Calculated properties

r2SCAN gives Ag3SnF7 [Cm] an elastic constant C11 of 84.5 GPa, an elastic constant C12 of 58.5 GPa, an elastic constant C13 of 53.7 GPa, an elastic constant C22 of 67.7 GPa, an elastic constant C23 of 62.6 GPa and an elastic constant C33 of 80.8 GPa.
r2SCAN predicts that NbLaGe [P4/nmm, no. 129] has a magnetic moment on the lanthanum atom of 0.23 μB.